the aqueous oxidation of the Si-C bond of Si(OH)F2-CH3 (a cluster model of a low-k organosilicate) by H2O2 (3 further explicit waters, etchant at 1 mol/L, multistep oxidation) was studied in ωB97M-V/SMD//B3LYP-D4 (remark: this method missed its lab check), where its Gibbs free energy of the reactant complex relative to the separated reactants at 25 °C equals 24.3 kJ mol⁻¹, its Gibbs free energy of the intermediate (adduct) relative to the separated reactants at 25 °C equals 61.4 kJ mol⁻¹ and its Gibbs free energy change from the separated reactants to the product complex at 25 °C equals -309.5 kJ mol⁻¹.
Within ωB97M-V/SMD//B3LYP-D4, F⁻ attack on a Ge(SiH₃)(OH)F-SiH₃ cluster representing SiGe with Ge–Si bond rupture in aqueous medium (3 further explicit waters, etchant at 1 mol/L, associative path) (remark: this method missed its lab check) is found to have a Gibbs free energy of the reactant complex relative to the separated reactants at 25 °C of 24.6 kJ mol⁻¹, a Gibbs free energy at 25 °C of adduct intermediate Int1 referenced to the infinitely separated reactants of 12.4 kJ mol⁻¹, a free-energy barrier height of TS2 vs. free reactants (Ge–O made, Ge–Si broken), 25 °C of 126.8 kJ mol⁻¹, a G(INT2) − G(separated reactants) at 25 °C (bond broken, new group on the center) of 122.1 kJ mol⁻¹, a Gibbs free energy of TS3 (H transfer) relative to the separated reactants at 25 °C of 124.0 kJ mol⁻¹ and a Gibbs free energy change from the separated reactants to the product complex at 25 °C of -25.1 kJ mol⁻¹.
Within r²SCAN-D4/SMD//B3LYP-D4, Al–Sb oxidation by H₂O₂(aq) in AlSb modeled as the AlCl₂(H₂O)-SbH₂ cluster (3 further explicit waters, etchant at 1 mol/L, multistep oxidation) (remark: this method missed its lab check; includes the metal's uptake of water; the metal may hold too few waters) is found to have a Gibbs free energy of the reactant complex relative to the separated reactants at 25 °C of -5.1 kJ mol⁻¹, a ΔG of TS1 for Al-O bond formation at 25 °C with respect to the separate reactants of 12.9 kJ mol⁻¹, a Gibbs free energy of the intermediate (bond intact, new non-water ligand on the metal) relative to the separated reactants at 25 °C of 0.6 kJ mol⁻¹, a Gibbs free energy of TS2 (Sb–O bond formation, Al–Sb and O–O bond cleavage, H transfer) relative to the separated reactants at 25 °C of -4.4 kJ mol⁻¹ and a Gibbs free energy change from the separated reactants to the product complex at 25 °C of -441.2 kJ mol⁻¹.
F⁻ attack on a WO₂(OH)-OWO₂OH cluster representing WO₃ with W–O bond rupture in aqueous medium (2 further explicit waters, etchant at 1 mol/L, a path on which the metal first binds the new group) was studied in ωB97M-V/C-PCM//B3LYP-D4 (remark: this method missed its lab check; includes the metal's uptake of water; the metal may hold too few waters; forms with a further bridge, which can be much lower, were left out), where its Gibbs free energy of the reactant complex relative to the separated reactants at 25 °C equals -94.9 kJ mol⁻¹, its ΔG of TS1 for W-F bond formation at 25 °C with respect to the separate reactants equals -94.1 kJ mol⁻¹, its Gibbs free energy of the intermediate (bond intact, new non-water ligand on the metal) relative to the separated reactants at 25 °C equals -124.4 kJ mol⁻¹, its relative Gibbs energy of TS2 (W-O cleavage and H transfer, 25 °C, separated reactants = 0) equals -90.6 kJ mol⁻¹ and its Gibbs free energy change from the separated reactants to the product complex at 25 °C equals -106.9 kJ mol⁻¹.
Within r²SCAN-D4/SMD//B3LYP-D4, the Ge-Ge bond of the germanium cluster model Ge(OH)₃-GeH₃ undergoing oxidation by peroxyacetic acid plus HF in aqueous solution (3 further explicit waters, etchant at 1 mol/L, its parts already together, multistep oxidation) (remark: this method missed its lab check) is found to have a Gibbs free energy of the reactant complex relative to the separated reactants at 25 °C of 10.1 kJ mol⁻¹, a ΔG of TS1 for Ge-F bond formation at 25 °C with respect to the separate reactants of 47.6 kJ mol⁻¹, a Gibbs free energy at 25 °C of adduct intermediate Int1 referenced to the infinitely separated reactants of 9.4 kJ mol⁻¹, a free energy of the second transition state (3 hydrogen transfers) with respect to the isolated reactants at 25 °C of 50.9 kJ mol⁻¹, a second-intermediate free energy referenced to the free reactants (adduct, 25 °C) of 50.4 kJ mol⁻¹ and a ΔG‡ for Ge-O bond formation via TS3 measured from the separated reactants at 25 °C of 73.1 kJ mol⁻¹.
Zr–O bond cleavage in Zr(OH)₃-OZr(OH)₃ (ZrO₂ cluster model) by acetic acid in aqueous solution (3 further explicit waters, etchant at 1 mol/L, a path on which the metal first binds the new group) was studied in ωB97M-V/C-PCM//B3LYP-D4 (remark: this method missed its lab check; includes the metal's uptake of water; the metal may hold too few waters; forms with a further bridge, which can be much lower, were left out), where its Gibbs free energy of the reactant complex relative to the separated reactants at 25 °C equals -91.0 kJ mol⁻¹, its activation free energy ΔG‡ from the isolated reactants to TS1 at 25 °C (H transfer with formation of the Zr-O bond) equals -84.1 kJ mol⁻¹, its ΔG for forming the first intermediate, with the bond unbroken and a new non-water ligand on the metal, from the separate reactants at 25 °C equals -160.1 kJ mol⁻¹, its Gibbs energy of the 2nd intermediate with respect to the infinitely separated reactants at 25 °C (bond retained, new group other than water coordinated to the metal) equals -111.3 kJ mol⁻¹, its ΔG‡ for Zr-O bond cleavage via TS3 measured from the separated reactants at 25 °C equals -100.8 kJ mol⁻¹ and its Gibbs free energy change from the separated reactants to the product complex at 25 °C equals -116.4 kJ mol⁻¹.
Within ωB97M-V/SMD//B3LYP-D4, the aqueous oxidation of the Si-Si bond of SiH(OSiH3)(SiH3)-SiH3 (a cluster model of silicon's native oxide) by ClO⁻ (3 further explicit waters, etchant at 1 mol/L, one-step oxidation) (remark: this method missed its lab check) is found to have a Gibbs free energy of the reactant complex relative to the separated reactants at 25 °C of 32.7 kJ mol⁻¹, a Gibbs energy of the transition state relative to the separated reactants (2 Si-O bonds form, Si-Si breaks and O-Cl breaks, 25 °C) of 43.0 kJ/mol and a Gibbs free energy change from the separated reactants to the product complex at 25 °C of -470.8 kJ mol⁻¹.
Within ωB97M-V/SMD//B3LYP-D4, the aqueous oxidation of the Si-Ge bond of SiH2-Ge on an edge of a ten-atom cage cut from silicon and capped with H, as on a (100) face, with Si elsewhere (a cluster model of SiGe) by H2O2 (3 further explicit waters, etchant at 1 mol/L, multistep oxidation) (remark: this method missed its lab check) is found to have a Gibbs free energy of the reactant complex relative to the separated reactants at 25 °C of 27.0 kJ mol⁻¹, a Gibbs free energy of the intermediate (adduct) relative to the separated reactants at 25 °C of 100.9 kJ mol⁻¹, a ΔG of the second saddle point relative to separated reactants, Ge-O bond formation, Si-Ge and O-O bond rupture, 2 H transfers, 25 °C of 116.5 kJ mol⁻¹ and a Gibbs free energy change from the separated reactants to the product complex at 25 °C of -375.4 kJ mol⁻¹.